r2SCAN + spin-orbit coupling predicts that holes in monoclinic strontium orthotitanate (P2$_{1}$/c) (remark: The holes are so heavy that they may hop rather than move in bands, which the calculation assumes) has a S (600 K, doping 1e+18 cm⁻³) of 780 μV K⁻¹, a S (600 K, doping 1e+19 cm⁻³) of 582 μV K⁻¹, a S (600 K, doping 1e+20 cm⁻³) of 384 μV K⁻¹ and a S (600 K, doping 1e+21 cm⁻³) of 188 μV K⁻¹.